DFT results

## orthorhombic MgSn3O4 (Amm2, No. 38)
PET-OMat-S (machine-learned potential) results
bulk modulus: 61 GPa

## wurtzite GaAs
GFN1-xTB (tight binding) results
bulk modulus: 55 GPa
experiment: GaAs (phase not stated): bulk modulus = 78.4 GPa (single crystal, 77.4 K, from single-crystal elastic constants)